Relaxed structures from a DFT study of Al on Zn's site next to interstitial H in ZnTe (F-43m)

They can include metastable forms and reference structures, such as a clean host or a free molecule. Learned potentials proposed many of the starting structures, and made any amorphous part.

A periodic cell (AlHTe128Zn127, charge +2), relaxed in HSE06:
257
Lattice="-12.2924 12.2924 12.2924 12.2924 -12.2924 12.2924 12.2924 12.2924 -12.2924" pbc="T T T"
Zn 12.302 9.235 -9.208
Zn 9.22 12.299 -9.216
Te 7.673 7.71 -7.656
Te 13.832 7.687 -7.679
Te 10.754 10.761 -7.681
Te 7.684 13.831 -7.681
Zn 6.149 6.144 -6.137
Zn 12.302 6.158 -6.13
Zn 9.226 9.238 -6.128
Zn 6.155 12.292 -6.149
Zn 6.142 18.429 -6.137
Te 7.682 4.613 -4.602
Te 13.832 4.611 -4.606
Te 4.611 7.682 -4.606
Te 10.754 7.685 -4.605
Te 16.902 7.677 -4.617
Te 7.683 10.764 -4.601
Te 13.817 10.751 -4.614
Te 4.618 13.832 -4.612
Zn 6.144 3.075 -3.069
Zn 12.295 3.075 -3.067
Zn 18.44 3.066 -3.068
Zn 3.075 6.143 -3.077
Zn 9.22 6.15 -3.067
Zn 15.364 6.139 -3.065
Zn 6.155 9.217 -3.074
Zn 12.283 9.217 -3.066
Zn 3.11 12.282 -3.084
Zn 9.221 12.297 -3.068
Zn 6.155 15.366 -3.07
Zn 3.076 18.435 -3.069
Te 1.537 1.537 -1.536
Te 7.682 1.539 -1.538
Te 13.829 1.537 -1.536
Te 19.975 1.535 -1.534
Te 4.607 4.614 -1.536
Te 10.753 4.608 -1.537
Te 16.9 4.604 -1.535
Te 7.684 7.684 -1.534
Te 13.816 7.669 -1.538
Te 4.618 10.754 -1.534
Te 10.753 10.755 -1.534
Te 1.573 13.83 -1.536
Te 7.685 13.831 -1.535
Te 4.615 16.905 -1.538
Te 1.557 19.999 -1.544
Zn 0.003 0.007 0.002
Zn 6.148 0.006 -0.007
Zn 18.436 0.004 0.002
Zn 3.069 3.077 -0.005
Zn 9.215 3.075 -0.006
Zn 15.362 3.068 0.004
Zn 21.507 3.067 0.002
Zn 12.281 6.135 0.006
Zn 18.422 6.121 0.017
Zn 6.143 6.153 -0.005
Zn 3.078 9.223 -0.006
Zn 9.218 9.218 0.004
Zn 15.324 9.178 0.025
Zn 0.049 12.336 -0.003
Zn 6.155 12.295 0
Zn 12.28 12.285 0.007
Zn 3.103 15.386 0.02
Zn 0.058 18.504 0.025
Te 1.54 -1.533 1.537
Te 19.974 -1.529 1.54
Te 4.607 1.538 1.53
Te 10.757 1.538 1.528
Te 16.899 1.537 1.541
Te 23.046 1.536 1.535
Te 1.534 4.613 1.533
Te 7.682 4.615 1.531
Te 13.826 4.606 1.54
Te 19.974 4.604 1.541
Te 4.605 7.689 1.532
Te 10.755 7.679 1.541
Te 16.898 7.674 1.544
Te 1.522 10.758 1.526
Te 7.685 10.758 1.535
Te 13.825 10.754 1.542
Te 4.615 13.828 1.539
Te 1.546 16.911 1.545
Te 7.683 16.898 1.533
Te -1.533 19.989 1.546
Te -1.496 13.811 1.597
Zn 9.224 -0.006 3.04
Zn 6.13 3.091 3.048
Zn 18.441 -3.063 3.071
Zn 3.072 0.009 3.066
Zn 15.367 -0.004 3.07
Zn -0.011 3.079 3.062
Zn 12.289 3.067 3.063
Zn 18.435 3.068 3.079
Zn 9.212 6.147 3.069
Zn 15.357 6.135 3.083
Zn 3.064 6.157 3.062
Zn -0.007 9.221 3.076
Zn 6.142 9.229 3.063
Zn 12.285 9.214 3.081
Zn -3.095 12.29 3.136
Zn 3.076 12.296 3.069
Zn 9.219 12.292 3.073
Zn 0.058 15.39 3.137
Zn 6.154 15.366 3.076
Zn -3.059 18.5 3.134
Zn 3.088 18.451 3.085
Te 4.61 -1.544 4.604
Te 10.762 -1.543 4.584
Te 16.904 -1.533 4.609
Te 1.523 1.535 4.596
Te 7.68 1.537 4.581
Te 13.824 1.538 4.612
Te -1.537 4.614 4.606
Te 4.605 4.618 4.601
Te 10.756 4.602 4.613
Te 16.897 4.606 4.616
Te -4.608 7.673 4.621
Te 1.532 7.688 4.604
Te 7.685 7.694 4.6
Te 13.824 7.678 4.615
Te -1.534 10.754 4.62
Te 4.605 10.757 4.604
Te 10.757 10.758 4.609
Te -4.61 13.83 4.644
Te 1.557 13.822 4.633
Te 7.684 13.828 4.608
Te -1.533 16.911 4.623
Te 4.614 16.901 4.611
Zn 3.068 -3.07 6.149
Zn 9.281 -3.144 6.075
Zn 15.385 -3.089 6.13
Zn 12.333 -0.055 6.104
Zn -0.01 0.008 6.144
Zn 6.118 0.038 6.086
Zn -3.074 3.077 6.144
Zn 3.032 3.098 6.105
Zn 9.175 3.091 6.098
Zn 12.285 6.15 6.148
Zn -0.007 6.154 6.141
Zn 6.127 6.182 6.115
Zn 3.066 9.228 6.139
Zn 9.214 9.232 6.141
Zn 6.143 12.297 6.139
Zn 9.224 15.357 6.142
Zn 6.154 18.424 6.146
Zn 15.37 3.067 6.15
Zn -3.078 9.214 6.158
Zn 15.358 9.213 6.155
Zn -6.158 12.279 6.172
Zn 0.001 12.295 6.162
Zn -3.062 15.377 6.173
Zn 3.09 15.372 6.164
Te 7.672 -1.592 7.628
Te 4.565 1.523 7.647
Te 10.762 -4.635 7.676
Te 13.848 -1.541 7.678
Te -1.539 1.54 7.682
Te 10.751 1.524 7.679
Te -4.608 4.608 7.685
Te 1.532 4.615 7.681
Te 7.697 4.645 7.661
Te 13.815 4.6 7.685
Te -1.536 7.683 7.685
Te 4.606 7.691 7.679
Te 10.758 7.694 7.681
Te 16.898 7.677 7.684
Te -4.61 10.751 7.69
Te 1.537 10.756 7.686
Te 7.682 10.764 7.677
Te -7.684 13.83 7.689
Te -1.534 13.829 7.691
Te 4.615 13.827 7.688
Te 7.683 16.892 7.68
Zn 6.007 3.212 9.047
Al 9.278 -0.133 9.086
Zn 9.224 -6.179 9.213
Zn 12.333 -3.116 9.165
Zn 3.025 -0.001 9.218
Zn -0.012 3.08 9.212
Zn -3.073 6.146 9.219
Zn 3.06 6.163 9.207
Zn 9.198 6.21 9.217
Zn -6.149 9.213 9.224
Zn -0.001 9.22 9.218
Zn 6.134 9.245 9.205
Zn 12.294 9.236 9.221
Zn -9.221 12.293 9.223
Zn -3.075 12.292 9.224
Zn 3.071 12.297 9.22
Zn 9.218 12.297 9.218
Zn 6.118 -3.133 9.257
Zn 12.341 3.071 9.263
Te 7.468 1.28 10.5
Te 4.565 -1.573 10.742
Te 10.751 -1.541 10.743
Te 10.796 4.671 10.737
Te 10.757 -7.692 10.757
Te 7.68 -4.639 10.756
Te 13.824 -4.607 10.757
Te 1.523 1.537 10.756
Te -1.537 4.61 10.755
Te 4.608 4.616 10.765
Te -4.608 7.681 10.755
Te 1.538 7.684 10.757
Te 7.682 7.717 10.757
Te -7.677 10.761 10.753
Te -1.535 10.755 10.754
Te 4.608 10.762 10.757
Te 10.758 10.764 10.756
H 8.604 2.147 11.366
Zn 12.289 -6.156 12.286
Zn 9.176 -3.122 12.31
Zn -3.071 3.072 12.291
Zn 3.05 3.066 12.285
Zn -6.139 6.149 12.293
Zn 0.001 6.142 12.285
Zn 6.144 6.196 12.267
Zn -9.203 9.237 12.299
Zn -3.068 9.215 12.284
Zn 3.074 9.224 12.286
Zn 9.23 9.246 12.304
Zn 0.002 12.29 12.284
Zn 6.005 -0.173 12.433
Zn 9.627 3.511 12.73
Te 10.756 -4.606 13.821
Te -1.537 1.536 13.829
Te 4.607 1.546 13.835
Te 1.54 4.606 13.825
Te -7.679 7.684 13.828
Te -1.534 7.677 13.822
Te 4.609 7.687 13.829
Te -4.609 10.753 13.819
Te 1.54 10.758 13.824
Te 7.697 -1.559 13.863
Te 7.645 4.671 13.89
Zn 0.018 9.202 15.341
Zn 9.212 -6.15 15.366
Zn 6.127 -3.104 15.401
Zn 3.06 -0.012 15.382
Zn 6.144 3.048 15.415
Zn 0.001 3.066 15.361
Zn -3.063 6.132 15.351
Zn 3.077 6.14 15.359
Zn -6.139 9.219 15.351
Te 4.607 -1.54 16.91
Te 1.537 1.537 16.903
Te -1.534 4.603 16.896
Te 4.609 4.61 16.906
Te -4.613 7.668 16.887
Te 1.542 7.677 16.896
Zn -0.001 -0.001 18.439
Zn 3.074 3.066 18.443
Zn 0.018 6.122 18.421
Te 1.538 -1.533 19.975
Te -1.535 1.535 19.974
Te 1.54 4.605 19.977
Zn 0.002 3.065 21.509

A periodic cell (AlHTe128Zn127), relaxed in HSE06:
257
Lattice="-12.2924 12.2924 12.2924 12.2924 -12.2924 12.2924 12.2924 12.2924 -12.2924" pbc="T T T"
Al 11.757 11.757 -11.757
H 10.829 10.83 -10.83
Zn 12.293 9.22 -9.22
Zn 9.22 12.294 -9.22
Te 7.686 7.687 -7.687
Te 13.827 7.671 -7.671
Te 10.762 10.762 -7.677
Te 7.671 13.827 -7.672
Zn 6.149 6.149 -6.149
Zn 12.291 6.138 -6.139
Zn 9.223 9.223 -6.146
Zn 15.361 9.214 -6.145
Zn 6.138 12.291 -6.139
Zn 12.287 12.288 -6.134
Zn 9.213 15.361 -6.145
Te 7.677 4.608 -4.608
Te 13.83 4.605 -4.605
Te 4.608 7.678 -4.608
Te 10.753 7.68 -4.608
Te 7.68 10.753 -4.608
Te 4.605 13.83 -4.605
Zn 6.133 3.074 -3.074
Zn 12.291 3.07 -3.07
Zn 18.431 3.081 -3.081
Zn 3.073 6.134 -3.074
Zn 9.214 6.144 -3.073
Zn 15.364 6.148 -3.074
Zn 6.144 9.214 -3.073
Zn 12.29 9.217 -3.074
Zn 3.07 12.292 -3.07
Zn 9.217 12.29 -3.074
Zn 6.148 15.364 -3.074
Zn 3.081 18.431 -3.081
Te 7.681 1.539 -1.539
Te 13.829 1.534 -1.534
Te 19.963 1.54 -1.541
Te 4.584 4.584 -1.53
Te 10.755 4.61 -1.538
Te 16.9 4.613 -1.537
Te 1.538 7.681 -1.539
Te 7.672 7.673 -1.535
Te 13.828 7.684 -1.537
Te 4.609 10.756 -1.538
Te 10.752 10.752 -1.537
Te 1.534 13.829 -1.534
Te 7.683 13.829 -1.537
Te 4.612 16.9 -1.537
Te 1.54 19.963 -1.541
Te 1.39 1.39 -1.39
Zn 3.001 3.002 -0.06
Zn 6.149 -0.002 0.002
Zn 12.294 -0.003 0.003
Zn 18.426 -0.005 0.005
Zn 9.219 3.072 -0.003
Zn 15.363 3.075 -0.001
Zn -0.002 6.15 0.002
Zn 6.128 6.128 -0.006
Zn 12.291 6.146 -0.002
Zn 3.072 9.219 -0.003
Zn 9.212 9.213 -0.004
Zn -0.004 12.294 0.003
Zn 6.146 12.291 -0.002
Zn 12.289 12.289 -0.002
Zn 3.075 15.363 -0.001
Zn -0.005 18.426 0.005
Te 7.686 -1.536 1.536
Te 13.829 -1.541 1.54
Te 19.969 -1.53 1.53
Te 10.756 1.536 1.535
Te 16.898 1.54 1.537
Te 4.619 1.559 1.519
Te 1.559 4.62 1.519
Te 7.686 4.614 1.533
Te 13.828 4.612 1.536
Te -1.536 7.687 1.536
Te 4.613 7.686 1.533
Te 10.756 7.684 1.534
Te 1.536 10.756 1.535
Te 7.684 10.757 1.534
Te -1.541 13.83 1.54
Te 4.611 13.828 1.536
Te 1.539 16.899 1.537
Te -1.53 19.969 1.53
Te 1.655 -1.578 1.578
Te -1.578 1.656 1.578
Zn 6.151 -3.071 3.07
Zn 12.295 -3.08 3.08
Zn 18.438 -3.069 3.069
Zn 9.221 0.001 3.073
Zn 15.366 -0.002 3.075
Zn 3.134 0.06 3.103
Zn 0.06 3.134 3.103
Zn 6.152 3.082 3.069
Zn 12.293 3.071 3.07
Zn 18.437 3.069 3.078
Zn 9.22 6.149 3.07
Zn 15.364 6.148 3.073
Zn -3.071 6.152 3.07
Zn 3.081 6.153 3.069
Zn 0.001 9.222 3.073
Zn 6.149 9.221 3.07
Zn 12.293 9.219 3.07
Zn -3.08 12.296 3.08
Zn 3.071 12.294 3.07
Zn 9.219 12.294 3.07
Zn -0.003 15.366 3.075
Zn 6.148 15.364 3.073
Zn -3.07 18.439 3.069
Zn 3.068 18.437 3.079
Te 7.683 -4.609 4.609
Te 13.826 -4.62 4.62
Te 4.617 -1.538 4.618
Te 10.758 -1.536 4.608
Te 16.9 -1.539 4.612
Te 1.54 1.54 4.622
Te 7.682 1.537 4.607
Te 13.829 1.536 4.608
Te -1.539 4.618 4.618
Te 4.612 4.613 4.609
Te 10.755 4.607 4.605
Te 16.901 4.612 4.608
Te -4.609 7.684 4.609
Te 1.537 7.682 4.607
Te 7.683 7.684 4.609
Te 13.829 7.685 4.61
Te -1.536 10.758 4.608
Te 4.607 10.755 4.605
Te 10.756 10.756 4.606
Te -4.62 13.827 4.62
Te 1.536 13.829 4.608
Te 7.685 13.83 4.61
Te -1.539 16.901 4.612
Te 4.611 16.901 4.609
Zn 6.145 -6.145 6.145
Zn 9.222 -3.072 6.143
Zn 15.365 -3.078 6.148
Zn 12.294 -0.001 6.146
Zn 9.219 3.072 6.144
Zn 15.366 3.072 6.144
Zn -6.145 6.146 6.145
Zn 6.147 6.148 6.147
Zn 12.293 6.14 6.138
Zn -3.072 9.222 6.143
Zn 3.072 9.22 6.144
Zn 9.221 9.222 6.14
Zn -0.001 12.294 6.146
Zn 6.14 12.294 6.138
Zn 12.29 12.291 6.143
Zn -3.078 15.365 6.148
Zn 3.071 15.367 6.144
Zn 12.298 -6.165 6.164
Zn 6.154 0.001 6.152
Zn 3.081 3.081 6.153
Zn 0.001 6.155 6.152
Zn -6.165 12.298 6.164
Te 7.683 -7.68 7.68
Te 13.822 -7.708 7.708
Te 4.611 -4.609 7.683
Te 10.759 -4.606 7.679
Te 1.539 -1.537 7.686
Te 7.687 -1.538 7.685
Te 13.83 -1.537 7.683
Te -1.538 1.54 7.686
Te 4.612 1.537 7.684
Te 10.756 1.536 7.681
Te -4.609 4.612 7.683
Te 1.536 4.613 7.684
Te 7.683 4.609 7.681
Te 13.829 4.608 7.68
Te -7.68 7.684 7.68
Te -1.538 7.688 7.685
Te 4.608 7.684 7.681
Te 10.754 7.674 7.675
Te -4.606 10.76 7.679
Te 1.536 10.756 7.681
Te 7.674 10.754 7.675
Te -7.709 13.822 7.708
Te -1.537 13.83 7.683
Te 4.607 13.829 7.68
Zn 9.223 -6.14 9.211
Zn 6.148 -3.073 9.22
Zn 12.295 -3.073 9.22
Zn 3.075 0.001 9.221
Zn 9.222 0.001 9.221
Zn 0 3.075 9.221
Zn 6.148 3.074 9.221
Zn 12.293 3.071 9.217
Zn -3.073 6.148 9.22
Zn 3.074 6.148 9.221
Zn 9.213 6.145 9.223
Zn -6.14 9.224 9.211
Zn 0.001 9.222 9.221
Zn 6.145 9.214 9.223
Zn 12.352 9.189 9.158
Zn -3.074 12.295 9.22
Zn 3.071 12.293 9.217
Zn 9.189 12.352 9.158
Zn 12.352 -9.291 9.291
Zn -9.291 12.352 9.291
Te 10.714 10.714 10.637
Te 10.773 -7.673 10.733
Te -7.673 10.773 10.733
Te 7.685 -4.61 10.755
Te 4.611 -1.536 10.756
Te 10.757 -1.536 10.756
Te 1.534 1.534 10.756
Te 7.684 1.537 10.756
Te -1.536 4.612 10.756
Te 4.605 4.605 10.755
Te 10.755 4.606 10.753
Te -4.61 7.685 10.755
Te 1.537 7.684 10.756
Te 7.671 7.671 10.758
Te -1.536 10.758 10.756
Te 4.606 10.755 10.753
Zn 9.189 -9.158 12.232
Zn -9.159 9.189 12.232
Zn 6.14 -6.138 12.291
Zn 3.071 -3.07 12.291
Zn 9.219 -3.071 12.291
Zn 6.146 0.002 12.293
Zn -3.071 3.071 12.291
Zn 3.07 3.07 12.293
Zn 9.217 3.074 12.295
Zn -6.138 6.14 12.291
Zn 0.002 6.146 12.293
Zn 6.138 6.138 12.294
Zn -3.071 9.219 12.291
Zn 3.073 9.217 12.295
Zn 9.22 9.22 12.291
Te 7.674 -7.675 13.831
Te 4.607 -4.605 13.83
Te 1.536 -1.535 13.828
Te 7.684 -1.534 13.828
Te -1.535 1.536 13.828
Te 4.609 1.537 13.829
Te -4.605 4.607 13.83
Te 1.537 4.61 13.829
Te 7.68 4.608 13.831
Te -7.675 7.674 13.831
Te -1.535 7.684 13.828
Te 4.608 7.68 13.831
Zn 6.149 -3.07 15.364
Zn 3.072 0.003 15.366
Zn 0.003 3.072 15.366
Zn 6.144 3.073 15.37
Zn -3.071 6.149 15.364
Zn 3.073 6.144 15.37
Te 4.613 -1.533 16.898
Te 1.538 1.539 16.903
Te -1.533 4.614 16.898
Te 4.608 4.608 16.907
Zn 3.081 -3.069 18.432
Zn -3.069 3.082 18.432
Zn 3.073 3.074 18.451
Te 1.559 -1.52 19.965
Te -1.52 1.559 19.965

A periodic cell (AlHTe128Zn127, charge +2), relaxed in DD-r2SCAN (12.7% exact exchange):
257
Lattice="-12.2225 12.2225 12.2225 12.2225 -12.2225 12.2225 12.2225 12.2225 -12.2225" pbc="T T T"
Zn 12.231 9.181 -9.157
Zn 9.167 12.228 -9.165
Te 13.752 7.641 -7.637
Te 7.63 7.662 -7.616
Te 10.693 10.698 -7.638
Te 7.64 13.752 -7.638
Zn 6.114 6.108 -6.103
Zn 12.231 6.121 -6.097
Zn 9.173 9.183 -6.095
Zn 15.272 9.168 -6.11
Zn 6.12 12.221 -6.114
Zn 12.213 12.229 -6.114
Zn 6.108 18.324 -6.103
Te 7.638 4.586 -4.577
Te 13.753 4.583 -4.581
Te 4.585 7.637 -4.58
Te 10.693 7.64 -4.58
Te 16.805 7.632 -4.592
Te 7.639 10.701 -4.577
Te 13.739 10.689 -4.589
Te 4.591 13.752 -4.586
Zn 6.109 3.057 -3.052
Zn 3.058 6.107 -3.06
Zn 9.167 6.113 -3.05
Zn 6.12 9.164 -3.057
Zn 3.092 12.212 -3.066
Zn 9.168 12.226 -3.052
Zn 6.12 15.278 -3.053
Zn 3.059 18.33 -3.053
Zn 12.225 3.057 -3.05
Zn 15.276 6.103 -3.048
Zn 12.213 9.164 -3.049
Te 1.528 1.528 -1.528
Te 7.638 1.529 -1.53
Te 13.75 1.528 -1.528
Te 19.861 1.525 -1.526
Te 4.581 4.586 -1.528
Te 10.692 4.581 -1.529
Te 16.803 4.577 -1.527
Te 1.524 7.64 -1.526
Te 7.64 7.64 -1.526
Te 13.737 7.625 -1.53
Te 4.591 10.692 -1.526
Te 10.692 10.693 -1.526
Te 1.563 13.75 -1.527
Te 7.641 13.751 -1.527
Te 4.589 16.808 -1.53
Te 1.547 19.884 -1.536
Zn 0.003 0.005 0.001
Zn 18.332 0.003 0.001
Zn 15.274 3.05 0.003
Zn 21.385 3.048 0.001
Zn 3.052 3.058 -0.006
Zn 9.163 3.057 -0.007
Zn 6.108 6.116 -0.005
Zn 12.212 6.1 0.005
Zn 18.318 6.086 0.016
Zn 15.237 9.126 0.024
Zn 3.062 9.169 -0.006
Zn 9.166 9.164 0.003
Zn 6.12 12.225 0
Zn 12.21 12.215 0.006
Zn 0.052 12.262 0
Zn 3.086 15.296 0.018
Zn 0.056 18.395 0.023
Te 1.53 -1.526 1.528
Te 19.861 -1.521 1.531
Te 4.581 1.528 1.521
Te 10.695 1.528 1.519
Te 16.803 1.528 1.531
Te 22.915 1.527 1.526
Te 1.526 4.585 1.524
Te 7.638 4.587 1.522
Te 13.748 4.58 1.53
Te 19.861 4.577 1.532
Te 4.58 7.643 1.524
Te 10.694 7.635 1.531
Te 16.802 7.63 1.534
Te 1.516 10.694 1.519
Te 7.641 10.696 1.526
Te 13.746 10.692 1.532
Te 4.589 13.748 1.53
Te 10.693 13.749 1.527
Te 1.536 16.813 1.534
Te 7.638 16.801 1.523
Te -1.525 19.873 1.535
Te -1.489 13.728 1.586
Zn 3.053 0.007 3.047
Zn 9.171 -0.006 3.023
Zn 12.22 3.049 3.044
Zn -0.011 3.06 3.045
Zn 6.096 3.071 3.03
Zn 3.047 6.12 3.045
Zn 6.108 9.175 3.046
Zn 18.336 -3.047 3.053
Zn 15.281 -0.005 3.051
Zn 18.33 3.05 3.061
Zn 9.16 6.112 3.05
Zn 15.27 6.1 3.064
Zn -0.006 9.166 3.059
Zn 12.215 9.161 3.062
Zn -3.077 12.218 3.118
Zn 3.059 12.225 3.052
Zn 9.166 12.222 3.055
Zn 0.056 15.301 3.117
Zn 6.119 15.278 3.058
Zn 3.069 18.344 3.067
Zn -3.043 18.389 3.111
Te 4.582 -1.536 4.577
Te 10.7 -1.535 4.559
Te 16.808 -1.525 4.582
Te 1.515 1.525 4.57
Te 7.637 1.527 4.555
Te 13.747 1.529 4.584
Te -1.529 4.586 4.58
Te 4.58 4.59 4.575
Te 10.696 4.577 4.584
Te 16.802 4.579 4.588
Te -4.582 7.629 4.594
Te 1.524 7.643 4.579
Te 7.641 7.649 4.573
Te 13.746 7.634 4.587
Te -1.525 10.691 4.594
Te 4.58 10.695 4.578
Te 10.695 10.697 4.582
Te 1.547 13.742 4.606
Te 7.64 13.749 4.581
Te -4.585 13.751 4.616
Te -1.525 16.813 4.595
Te 4.587 16.804 4.584
Zn 9.226 -3.126 6.041
Zn 15.297 -3.072 6.095
Zn 12.264 -0.053 6.067
Zn 6.081 0.036 6.051
Zn 15.284 3.049 6.113
Zn -3.057 3.058 6.109
Zn 3.015 3.079 6.071
Zn 9.125 3.074 6.061
Zn -0.008 6.118 6.106
Zn 6.092 6.146 6.08
Zn 12.216 6.115 6.111
Zn -3.061 9.161 6.123
Zn 3.048 9.175 6.105
Zn 9.162 9.179 6.105
Zn 15.271 9.16 6.119
Zn -6.123 12.208 6.135
Zn 0.001 12.224 6.127
Zn 6.108 12.226 6.105
Zn 12.221 12.221 6.112
Zn -3.045 15.288 6.137
Zn 3.071 15.283 6.127
Zn 9.171 15.269 6.107
Zn 6.118 18.319 6.111
Te 10.7 -4.608 7.632
Te 7.624 -1.584 7.583
Te 13.769 -1.533 7.634
Te -1.531 1.529 7.637
Te 4.54 1.514 7.605
Te 10.695 1.521 7.63
Te -4.582 4.581 7.641
Te 1.523 4.588 7.637
Te 7.653 4.617 7.617
Te 13.739 4.575 7.639
Te -1.527 7.638 7.641
Te 4.58 7.646 7.636
Te 10.697 7.649 7.636
Te 16.802 7.633 7.639
Te -4.584 10.689 7.646
Te 1.529 10.693 7.642
Te 7.638 10.701 7.633
Te -1.526 13.75 7.646
Te 4.588 13.747 7.643
Te -7.641 13.751 7.645
Te 7.639 16.795 7.636
Al 9.226 -0.128 9.039
Zn 5.973 3.195 9
Zn 12.264 -3.1 9.114
Zn 9.171 -6.144 9.161
Zn 6.081 -3.116 9.204
Zn 3.008 -0.002 9.165
Zn -0.013 3.061 9.159
Zn 12.274 3.055 9.207
Zn -3.057 6.11 9.166
Zn 3.041 6.128 9.154
Zn 9.145 6.174 9.162
Zn -6.115 9.16 9.171
Zn -0.002 9.167 9.165
Zn 6.099 9.191 9.153
Zn 12.224 9.182 9.168
Zn -9.169 12.222 9.17
Zn -3.058 12.221 9.171
Zn 3.054 12.226 9.167
Zn 9.165 12.226 9.165
Zn 6.112 15.271 9.172
Te 7.426 1.29 10.457
Te 10.696 -7.648 10.695
Te 7.637 -4.612 10.694
Te 4.54 -1.563 10.681
Te 10.695 -1.537 10.688
Te 1.514 1.527 10.694
Te -1.529 4.583 10.693
Te 4.579 4.591 10.704
Te 10.733 4.642 10.673
Te -4.582 7.637 10.693
Te 1.528 7.64 10.695
Te 7.638 7.671 10.695
Te -7.634 10.699 10.692
Te -1.527 10.693 10.693
Te 4.582 10.7 10.695
Te 10.697 10.702 10.694
H 8.567 2.152 11.321
Zn 12.22 -6.123 12.217
Zn 9.125 -3.106 12.242
Zn 3.031 3.049 12.216
Zn -3.054 3.054 12.221
Zn -6.104 6.114 12.222
Zn 0 6.107 12.215
Zn 6.107 6.16 12.197
Zn -9.151 9.183 12.228
Zn -3.051 9.162 12.213
Zn 3.056 9.171 12.215
Zn 9.177 9.192 12.232
Zn -6.11 12.227 12.215
Zn 0.001 12.219 12.214
Zn 5.973 -0.168 12.362
Zn 9.567 3.48 12.647
Te 10.696 -4.583 13.744
Te 1.529 4.58 13.747
Te -7.636 7.639 13.749
Te -1.526 7.633 13.743
Te -4.583 10.691 13.74
Te 1.531 10.696 13.745
Te 7.653 -1.55 13.784
Te 4.579 1.537 13.758
Te 7.6 4.637 13.804
Te 4.582 7.643 13.751
Zn 9.16 -6.117 15.279
Zn 6.092 -3.087 15.313
Zn 3.041 -0.013 15.295
Zn 0 3.048 15.274
Zn 6.107 3.03 15.327
Zn -3.046 6.096 15.263
Zn 3.058 6.105 15.272
Zn 0.017 9.15 15.254
Zn -6.105 9.166 15.263
Te 4.58 -1.531 16.813
Te 1.528 1.528 16.807
Te -1.526 4.576 16.8
Te 4.582 4.584 16.809
Te -4.588 7.623 16.79
Te 1.533 7.633 16.8
Zn 3.056 3.048 18.338
Zn 0.017 6.087 18.317
Te 1.529 -1.525 19.86
Te -1.527 1.526 19.86
Te 1.531 4.578 19.863
Zn 0.002 3.047 21.387
